Crystal	Symmetry	Case	Method	Result
ZrFe3Ge2	P6_3/mmc	neutral iron interstitial (Fe_i), 36-atom simulation cell	mBEEF	density of states within about 0.4 eV of the Fermi level 0.584 states/eV per atom; spin polarisation near the Fermi level -9.81 %; net spin moment of the cell 34.03 μB; largest spin moment on one atom 2.788 μB
beta-CoAl	-	lead-on-aluminum substitution (Pb_Al), 1 in every 16 substituted	hybrid DFT (HSE06)	substitution energy 4.47 eV